| crystal | symmetry | system | theory | remark | result |
|---|---|---|---|---|---|
| aluminum at the Σ5 (310)[001] symmetric tilt grain boundary in fcc rhodium | - | A = 0.91 nm² per solute | r2SCAN | not checked against measurements | surface segregation energy from a substitutional site in bulk Rh, solute at its most stable site on either fracture surface (negative if bound) -0.39 eV |
| gaseous CBr2 | - | name: dibromomethylene | ωB97M-V//ωB97X-D3(BJ) | - | C 2p contribution to the orbital occupied by the extra electron at the optimized anion geometry 75 %; Br 4p contribution to the orbital occupied by the extra electron at the optimized anion geometry 22 %; RMS radius of the excess-electron orbital in the relaxed anion 1.6 Å |
| the reaction (Cp)* + O* → cyclo[CCHCHCHCH]* + OH* on Ir(211) | - | - | optB88-vdW//rev-vdW-DF2 | the same calculation in rev-vdW-DF2 missed its lab check | activation energy relative to the separately adsorbed reactants 1.84 eV |
| nitrided 4H-SiC/SiO₂ stack with (0001) and (000-1) interfaces | - | O atom (bonded to 2 Si at 1.61 to 1.62 Å with an angle of 144°; 4.7 Å from the defect's centre; 3.2 Å into the amorphous SiO2 from the interface at the Si face (0001) of 4H-SiC) at an O vacancy (charge 0; 5.4 Å into the amorphous SiO2 from the interface at the Si face (0001) of 4H-SiC) in a stack | HSE06 ΔSCF | atoms' shifts narrowly missed their lab check; one small model of the interface | O 1s binding energy shift with respect to the same atom without the defect -0.01 eV |
| the gas-phase oxidative addition W(CO)5 + HCl → WHCl(CO)5 | - | - | ωB97M-V//ωB97X-D3(BJ) | this method missed its lab check on activation energies | activation enthalpy ΔH‡ at 298 K for the singlet pathway from isolated reactants -29.8 kJ mol⁻¹ |
| isolated N adatom on Ru(0001) | - | - | r2SCAN+rVV10 | the program warned about an electronic state | adatom–Ru bond length (shortest) at the lowest-barrier diffusion transition state 1.84 Å; vertical distance above the clean surface's outermost atom at the saddle of the minimum-barrier hop 1.21 Å; net atomic charge from Bader analysis at the saddle of the easiest hop -0.86 e; abs(μ_spin) on the adatom (Hirshfeld, easiest-hop saddle) 0.00 μ_B |
| ion-pair production in the gas phase (e + SnCl(NH₂) → Sn(NH₂)⁺ + Cl⁻ + e) | - | - | CCSD(T)//ωB97X-D3(BJ) | not checked against measurements | reaction threshold energy from thermochemistry at 0 K 7.16 eV |
| single F-for-O substitution in a low-density model of amorphous InGaZnO₄ at 4.75 g/cm³ | - | charge: +1, species: fluoride, F neighbors: In 2.17 Å, In 2.17 Å | r2SCAN | a learned potential made the glass | ω_max of the defect (harmonic, host fixed) 360 1/cm; Bader effective charge of that F -0.79 e |
| NbRh | P4/mmm | r2SCAN structure | HSE06 + Boltzmann transport with a constant mean free path | the same calculation in r2SCAN missed its lab check; the lattice has imaginary phonons at 295 K in one or more functionals | 295 K ordinary Hall coeff. (low field, B along a, − for electrons, + for holes) 0.873 ×10⁻¹⁰ m³/C; low-field ordinary Hall coeff. (295 K, B ∥ c, n-type negative) 0.522 ×10⁻¹⁰ m³/C; ordinary Hall effect (OHE) coefficient averaged over orientations at 295 K (weak field, negative for electrons) 0.756 ×10⁻¹⁰ m³/C |
| 4H-SiC | P63mc | O on C's site, 4H polytype, hexagonal (h) C site, charge +1, 1 unpaired electron, no free-carrier scattering, 1e20 defects/cm³, averaged over directions | PBEsol (partly with r2SCAN force constants) + T-matrix and Boltzmann transport | the same calculation in r2SCAN missed its lab check on dopants that give free carriers; the defect's scattering is probably a little low; leaves out scattering by the defect's spin or reorientation; from a small supercell, whose images affect the defect strongly | phonon thermal conductivity at 300 K with defect-induced force-constant changes but no mass difference 185 W m⁻¹ K⁻¹ |
| CH₃C(O)CHO on Cu(111) | - | - | optB88-vdW//rev-vdW-DF2 | the same calculation in rev-vdW-DF2 missed its lab check on binding energies | Gibbs adsorption energy within the harmonic approximation at 200 °C and 10 Pa 0.27 eV; Gibbs adsorption energy within the harmonic approximation at 300 °C and 10 Pa 0.56 eV; Gibbs adsorption energy within the harmonic approximation at 400 °C and 10 Pa 0.85 eV |
| clean Si(111)-2×2 with adatoms | - | band of the symmetric Si-H stretch of SiH2 bonded to two Si (one mode per cell) at the reacting site after the step Si2H6(g) → Si2H5* + H* (at an adatom and the nearest rest atom (bare Si and bare Si)), 1.5 nm² per periodic cell | rev-vdW-DF2 | not checked against measurements; the product may have lower forms | surface-normal component of the infrared intensity per cell 3.0 km/mol |